Simulation summary

1. tetragonal ScAlGe in P4/nmm: DFT-r2SCAN density of states within about 0.4 eV of the Fermi level 0.468 states/eV per atom